SnMgCu2Te4 (space group I-42m, No. 121), temperature: 300, bands: hse06, doping: 20 by Boltzmann transport at a constant relaxation time (r2SCAN's bands fitted to HSE06's, with spin-orbit coupling) => p-type Seebeck coefficient S (CRTA, p = 10²⁰ cm⁻³, T = 300 K) 93 uV/K, hole conductivity effective mass m*c (p = 10²⁰ cm⁻³, T = 300 K) 0.50 m0, complexity factor Nv*K* at a hole doping level of 10²⁰ cm⁻³ and T = 300 K 1.7, peak thermoelectric power factor (PF) for holes at 300 K with a constant relaxation time of 10 fs 5.3 μW/(cm K²), best-axis power factor S²σ at optimal hole doping at 300 K for a relaxation time of 10 fs 5.6 μW/(cm K²), best-to-worst-axis S²σ ratio at 300 K, at the hole concentration that maximizes the best-axis S²σ 1.1
Ag3AsSe4 (space group I-42m, No. 121), temperature: 300, bands: hse06, doping: 20 by Boltzmann transport at a constant relaxation time (r2SCAN's bands fitted to HSE06's, with spin-orbit coupling) => p-type Seebeck coefficient S (CRTA, p = 10²⁰ cm⁻³, T = 300 K) 163 uV/K, hole conductivity effective mass m*c (p = 10²⁰ cm⁻³, T = 300 K) 0.86 m0, complexity factor Nv*K* at a hole doping level of 10²⁰ cm⁻³ and T = 300 K 2.3, peak thermoelectric power factor (PF) for holes at 300 K with a constant relaxation time of 10 fs 13.7 μW/(cm K²), best-axis power factor S²σ at optimal hole doping at 300 K for a relaxation time of 10 fs 13.8 μW/(cm K²), best-to-worst-axis S²σ ratio at 300 K, at the hole concentration that maximizes the best-axis S²σ 1.0